## SrAlGeN3 [Cc]
r²SCAN+rVV10 results
magnetic moment: 0.00 μB/atom

## NaZnBiSb [I4/mmm]
r2SCAN results
magnetic moment: 0.00 μB/atom

## chalcopyrite BeSiAs2
r2SCAN results
magnetic moment: 0.00 μB/atom

## Li6Mg2GeS6 [R-3]
r2SCAN results
magnetic moment: 0.00 μB/atom

## MnGa2Al2 [Pn-3m]
r2SCAN results
magnetic moment: 0.00 μB/atom

## molybdenum(IV) oxide (MoO2) [Fm-3m]
r²SCAN+U results
magnetic moment: 0.67 μB/atom

## Fe2IrB [I-4]
r2SCAN results
magnetic moment: 1.50 μB/atom

## KZnAs [P63/mmc]
r²SCAN+rVV10 results
magnetic moment: 0.00 μB/atom

## elemental tin (Sn) [Fm-3m]
r²SCAN+rVV10 results
magnetic moment: 0.00 μB/atom

## Co12Pt17 [I-43m]
r2SCAN results
magnetic moment: 1.10 μB/atom

## Mg14CdMnO16 [P4/mmm]
r²SCAN+U results
magnetic moment: 0.00 μB/atom

## NiGaGe [F-43m]
r2SCAN results
magnetic moment: 0.00 μB/atom

## Li6Pd2H7 [Fm-3m]
PBEsol results
magnetic moment: 0.00 μB/atom

## Zn3WN4 [P-43m]
HSE06 results
magnetic moment: 0.00 μB/atom

## Hf3S4 [Pnnm]
r2SCAN results
magnetic moment: 0.00 μB/atom

## Re4Al7Ge [P3212]
r2SCAN results
remark: the magnetic order is undecided
magnetic moment: 0.05 μB/atom

## Y5Sb4Se [I4/m]
r2SCAN results
magnetic moment: 0.00 μB/atom

## ScZrPd6 [P63/mmc]
r2SCAN results
magnetic moment: 0.00 μB/atom

## FeBeGe [I4mm]
r2SCAN results
magnetic moment: 0.00 μB/atom

## Al2VS4 [P-3m1]
r²SCAN+rVV10 results
magnetic moment: 0.00 μB/atom

## calcium bismuth tantalate (CaBi2Ta2O9) [C2/m]
r²SCAN+rVV10 results
magnetic moment: 0.00 μB/atom

## CdZnSb4 [F222]
r²SCAN+rVV10 results
magnetic moment: 0.00 μB/atom

## GaZr6N4 [Cmcm]
r2SCAN results
magnetic moment: 0.00 μB/atom

## Mg2Be2TiN4 [R-3m]
r2SCAN results
magnetic moment: 0.00 μB/atom

## Pt3Te4 [P-3m1]
r²SCAN+rVV10 results
magnetic moment: 0.00 μB/atom

## NaLaAl4Si4 [P-3m1]
PBEsol results
magnetic moment: 0.00 μB/atom

## LiBe2GaSe4 [Pmn21]
r²SCAN+rVV10 results
magnetic moment: 0.00 μB/atom

## MgSi2P2Cl2 [R3m]
r²SCAN+rVV10 results
magnetic moment: 0.00 μB/atom

## RaBaCe2As4 [Imma]
r²SCAN+rVV10 results
magnetic moment: 0.00 μB/atom

## K3In13As10 [R3m]
r²SCAN+rVV10 results
magnetic moment: 0.00 μB/atom

## W2CoNi4 [C2/m]
r2SCAN results
magnetic moment: 0.00 μB/atom

## arsenious sulfide (As2S3) [Pna21]
r²SCAN+rVV10 results
magnetic moment: 0.00 μB/atom